First-principles data

1. zinc blende BeO with Mg on 16.7% of the cation sites, stress-free, one quasi-random Be40Mg8O48 cell: HSE06 on r²SCAN+rVV10 geometries (remark: not checked against measurements) valence-band maximum relative to that of the wurtzite phase, aligned at the anions -0.07 eV, conduction band minimum relative to that of the wurtzite phase, anion-aligned -0.26 eV
2. rocksalt-structured AlN with 4.17% of its cation sites taken by Be and 4.17% by Sn, fully relaxed Al44Be2Sn2N48 supercell, one special quasi-random structure: HSE06 on r²SCAN+rVV10 geometries (remark: not checked against measurements) valence-band maximum relative to that of the wurtzite phase, aligned at the anions 0.74 eV, conduction band minimum relative to that of the wurtzite phase, anion-aligned 1.00 eV
3. AlN:Mg,Ge (25 and 25 cat%, respectively), layered hexagonal structure with the layers fixed flat, fully relaxed Al24Mg12Ge12N48 supercell, one special quasi-random structure: HSE06 on r²SCAN+rVV10 geometries (remark: not checked against measurements) valence-band maximum relative to that of the wurtzite phase, aligned at the anions 0.36 eV, conduction band minimum relative to that of the wurtzite phase, anion-aligned -0.46 eV
4. sphalerite-structure ZnO:(Li,Y) with 8.33 at.% Li and 8.33 at.% Y relative to all cations, fully relaxed Zn40Li4Y4O48 supercell, one special quasi-random structure: HSE06 on r²SCAN+rVV10 geometries (remark: not checked against measurements) valence-band maximum relative to that of the wurtzite phase, aligned at the anions -0.05 eV, conduction band minimum relative to that of the wurtzite phase, anion-aligned -0.12 eV
5. sphalerite-structure AlN:(Ga,La) with 12.5 at.% Ga and 12.5 at.% La relative to all cations, fully relaxed Al36Ga6La6N48 supercell, one special quasi-random structure: HSE06 on r²SCAN+rVV10 geometries (remark: not checked against measurements) valence-band maximum relative to that of the wurtzite phase, aligned at the anions -0.06 eV, conduction band minimum relative to that of the wurtzite phase, anion-aligned -0.06 eV
6. zinc blende ZnO with Li on 8.33% of the cation sites and Sc on 8.33% of the cation sites, stress-free, one quasi-random Zn40Li4Sc4O48 cell: HSE06 on r²SCAN+rVV10 geometries (remark: not checked against measurements) valence-band maximum relative to that of the wurtzite phase, aligned at the anions -0.08 eV, conduction band minimum relative to that of the wurtzite phase, anion-aligned -0.14 eV
7. sphalerite-structure Al0.67Sc0.33N:(Ca,Hf) with 8.33 at.% Ca and 8.33 at.% Hf relative to all cations, fully relaxed Al24Sc16Hf4Ca4N48 supercell, one special quasi-random structure: HSE06 on r²SCAN+rVV10 geometries (remark: not checked against measurements) valence-band maximum relative to that of the wurtzite phase, aligned at the anions -0.11 eV, conduction band minimum relative to that of the wurtzite phase, anion-aligned -0.36 eV
8. sphalerite-structure GaN:Nd (25 at.% of cations), fully relaxed Ga36Nd12N48 supercell, one special quasi-random structure: HSE06 on r²SCAN+rVV10 geometries (remark: not checked against measurements; 4f levels left out) valence-band maximum relative to that of the wurtzite phase, aligned at the anions -0.01 eV, conduction band minimum relative to that of the wurtzite phase, anion-aligned -0.10 eV
9. GaN:Be,Si (25 and 25 cat%, respectively), layered hexagonal structure with the layers fixed flat, fully relaxed Ga24Be12Si12N48 supercell, one special quasi-random structure: HSE06 on r²SCAN+rVV10 geometries (remark: not checked against measurements) valence-band maximum relative to that of the wurtzite phase, aligned at the anions 1.11 eV, conduction band minimum relative to that of the wurtzite phase, anion-aligned -0.33 eV